* hcp ruthenium metal, Ru-vacancy-assisted migration of Ru-site Pd, path: the lowest for long-range travel: DFT (PBEsol) (remark: a rival form or path lies close; this method missed its lab check) minimum eigenvalue of ΔPij = Pij(saddle) − ⟨Pij(ground state)⟩, averaged over orientations, P being the elastic dipole tensor (positive for expansion) 0.8 eV, middle principal value of the elastic dipole difference between the transition state and the orientational average of the ground state, positive for expansion 1.3 eV, largest principal value of the saddle-point elastic dipole tensor relative to the orientationally averaged ground-state dipole tensor (positive for lattice expansion) 13.9 eV
* 2H-aluminum nitride, diffusion of interstitial Zn, path: the lowest for long-range travel within one plane, charge +2: DFT (PBEsol) (remark: a rival form or path lies close; not checked against measurements) minimum eigenvalue of ΔPij = Pij(saddle) − ⟨Pij(ground state)⟩, averaged over orientations, P being the elastic dipole tensor (positive for expansion) -0.1 eV, middle principal value of the elastic dipole difference between the transition state and the orientational average of the ground state, positive for expansion 0.3 eV, largest principal value of the saddle-point elastic dipole tensor relative to the orientationally averaged ground-state dipole tensor (positive for lattice expansion) 9.9 eV
* sapphire (aluminum oxide), diffusion of interstitial H, path: the lowest for long-range travel, charge -1: r2SCAN meta-GGA (remark: not checked against measurements) minimum eigenvalue of ΔPij = Pij(saddle) − ⟨Pij(ground state)⟩, averaged over orientations, P being the elastic dipole tensor (positive for expansion) -8.5 eV, middle principal value of the elastic dipole difference between the transition state and the orientational average of the ground state, positive for expansion 8.1 eV, largest principal value of the saddle-point elastic dipole tensor relative to the orientationally averaged ground-state dipole tensor (positive for lattice expansion) 10.7 eV
* cubic indium(III) phosphide in F-43m, In-vacancy-assisted migration of In-site Ga, path: the lowest for long-range travel, charge -3: HSE06 hybrid DFT (remark: the same calculation in r2SCAN missed its lab check) minimum eigenvalue of ΔPij = Pij(saddle) − ⟨Pij(ground state)⟩, averaged over orientations, P being the elastic dipole tensor (positive for expansion) -3.7 eV, middle principal value of the elastic dipole difference between the transition state and the orientational average of the ground state, positive for expansion -1.9 eV, largest principal value of the saddle-point elastic dipole tensor relative to the orientationally averaged ground-state dipole tensor (positive for lattice expansion) 4.6 eV
* A-type lanthana, diffusion of interstitial Ar, path: the lowest for long-range travel within one plane, charge 0: r2SCAN meta-GGA (remark: a rival form or path lies close; not checked against measurements) minimum eigenvalue of ΔPij = Pij(saddle) − ⟨Pij(ground state)⟩, averaged over orientations, P being the elastic dipole tensor (positive for expansion) -2.1 eV, middle principal value of the elastic dipole difference between the transition state and the orientational average of the ground state, positive for expansion 7.4 eV, largest principal value of the saddle-point elastic dipole tensor relative to the orientationally averaged ground-state dipole tensor (positive for lattice expansion) 27.8 eV
* fcc copper, Cu-vacancy-assisted migration of Cu-site Nb, path: the lowest for long-range travel: RPBE (remark: a rival form or path lies close; the same calculation in PBEsol missed its lab check) minimum eigenvalue of ΔPij = Pij(saddle) − ⟨Pij(ground state)⟩, averaged over orientations, P being the elastic dipole tensor (positive for expansion) -1.3 eV, middle principal value of the elastic dipole difference between the transition state and the orientational average of the ground state, positive for expansion 1.1 eV, largest principal value of the saddle-point elastic dipole tensor relative to the orientationally averaged ground-state dipole tensor (positive for lattice expansion) 5.8 eV
* silicon-I, diffusion of interstitial N, path: the lowest for long-range travel, charge -1: r2SCAN meta-GGA (remark: this method missed its lab check) minimum eigenvalue of ΔPij = Pij(saddle) − ⟨Pij(ground state)⟩, averaged over orientations, P being the elastic dipole tensor (positive for expansion) -18.3 eV, middle principal value of the elastic dipole difference between the transition state and the orientational average of the ground state, positive for expansion -4.3 eV, largest principal value of the saddle-point elastic dipole tensor relative to the orientationally averaged ground-state dipole tensor (positive for lattice expansion) 7.6 eV
* 3C-silicon carbide in F-43m, diffusion of interstitial Fe, path: the lowest for long-range travel, charge 0: DFT (PBEsol) (remark: not checked against measurements) minimum eigenvalue of ΔPij = Pij(saddle) − ⟨Pij(ground state)⟩, averaged over orientations, P being the elastic dipole tensor (positive for expansion) -7.1 eV, middle principal value of the elastic dipole difference between the transition state and the orientational average of the ground state, positive for expansion 6.7 eV, largest principal value of the saddle-point elastic dipole tensor relative to the orientationally averaged ground-state dipole tensor (positive for lattice expansion) 20.8 eV
* wurtzite gallium(III) nitride, diffusion of interstitial W, path: the lowest for long-range travel within one plane, charge +3: DD-r2SCAN (remark: the supercell may bias an open shell's anisotropy; not checked against measurements) minimum eigenvalue of ΔPij = Pij(saddle) − ⟨Pij(ground state)⟩, averaged over orientations, P being the elastic dipole tensor (positive for expansion) -6.1 eV, middle principal value of the elastic dipole difference between the transition state and the orientational average of the ground state, positive for expansion 2.7 eV, largest principal value of the saddle-point elastic dipole tensor relative to the orientationally averaged ground-state dipole tensor (positive for lattice expansion) 8.7 eV
* β-silicon nitride, diffusion of interstitial S, path: the lowest for long-range travel along one line, charge -2: r2SCAN meta-GGA (remark: a rival form or path lies close; not checked against measurements) minimum eigenvalue of ΔPij = Pij(saddle) − ⟨Pij(ground state)⟩, averaged over orientations, P being the elastic dipole tensor (positive for expansion) -2.8 eV, middle principal value of the elastic dipole difference between the transition state and the orientational average of the ground state, positive for expansion -0.8 eV, largest principal value of the saddle-point elastic dipole tensor relative to the orientationally averaged ground-state dipole tensor (positive for lattice expansion) 3.2 eV
* bixbyite indium(III) oxide, O-vacancy-assisted migration of O-site S, path: the lowest for long-range travel, charge +2: r2SCAN meta-GGA (remark: a rival form or path lies close; not checked against measurements) minimum eigenvalue of ΔPij = Pij(saddle) − ⟨Pij(ground state)⟩, averaged over orientations, P being the elastic dipole tensor (positive for expansion) 2.6 eV, middle principal value of the elastic dipole difference between the transition state and the orientational average of the ground state, positive for expansion 7.4 eV, largest principal value of the saddle-point elastic dipole tensor relative to the orientationally averaged ground-state dipole tensor (positive for lattice expansion) 16.6 eV
* diamond (carbon), diffusion of interstitial Cu, path: the lowest for long-range travel, charge 0: DFT (PBEsol) (remark: a rival form or path lies close; the same calculation in r2SCAN missed its lab check) minimum eigenvalue of ΔPij = Pij(saddle) − ⟨Pij(ground state)⟩, averaged over orientations, P being the elastic dipole tensor (positive for expansion) -20.5 eV, middle principal value of the elastic dipole difference between the transition state and the orientational average of the ground state, positive for expansion -11.6 eV, largest principal value of the saddle-point elastic dipole tensor relative to the orientationally averaged ground-state dipole tensor (positive for lattice expansion) 24.2 eV
* zinc-blende gallium(III) arsenide, diffusion of interstitial Al, path: the lowest for long-range travel, charge +1: r2SCAN meta-GGA (remark: a rival form or path lies close; this method missed its lab check) minimum eigenvalue of ΔPij = Pij(saddle) − ⟨Pij(ground state)⟩, averaged over orientations, P being the elastic dipole tensor (positive for expansion) -1.2 eV, middle principal value of the elastic dipole difference between the transition state and the orientational average of the ground state, positive for expansion -1.2 eV, largest principal value of the saddle-point elastic dipole tensor relative to the orientationally averaged ground-state dipole tensor (positive for lattice expansion) 9.0 eV
* rhombohedral LaAlO3 in R-3c, Na migration by the interstitial mechanism, path: the lowest for long-range travel, charge +1: DFT (PBEsol) (remark: rough, as the host's stress is far from linear; not checked against measurements) minimum eigenvalue of ΔPij = Pij(saddle) − ⟨Pij(ground state)⟩, averaged over orientations, P being the elastic dipole tensor (positive for expansion) -11.8 eV, middle principal value of the elastic dipole difference between the transition state and the orientational average of the ground state, positive for expansion -4.9 eV, largest principal value of the saddle-point elastic dipole tensor relative to the orientationally averaged ground-state dipole tensor (positive for lattice expansion) 23.1 eV
* B1 magnesia, diffusion of interstitial As, path: the lowest for long-range travel, charge +3: r2SCAN meta-GGA (remark: not checked against measurements) minimum eigenvalue of ΔPij = Pij(saddle) − ⟨Pij(ground state)⟩, averaged over orientations, P being the elastic dipole tensor (positive for expansion) -8.1 eV, middle principal value of the elastic dipole difference between the transition state and the orientational average of the ground state, positive for expansion 7.3 eV, largest principal value of the saddle-point elastic dipole tensor relative to the orientationally averaged ground-state dipole tensor (positive for lattice expansion) 13.7 eV
* bcc molybdenum, diffusion of interstitial H, path: the lowest for long-range travel: DFT (PBEsol) (remark: this method missed its lab check) minimum eigenvalue of ΔPij = Pij(saddle) − ⟨Pij(ground state)⟩, averaged over orientations, P being the elastic dipole tensor (positive for expansion) -2.4 eV, middle principal value of the elastic dipole difference between the transition state and the orientational average of the ground state, positive for expansion -0.2 eV, largest principal value of the saddle-point elastic dipole tensor relative to the orientationally averaged ground-state dipole tensor (positive for lattice expansion) 2.9 eV